* initially bare TiN(100), then modified (N replaced by 3 Cl: 2.8 per nm²), recoil ejection of TiCl2 from the surface, kick along the outward normal to the group TiCl2 as a whole with ligands that it shared with its neighbours, which has 3 Ti-N and 5 Cl-Ti bonds to the surface and whose Ti lies 2.69 Å below the highest atom, 0.71 nm² cell at 0 K: DFT (r2SCAN) mean Bader charge ⟨q_Ti⟩ of its bonding partners before the recoil 1.72 e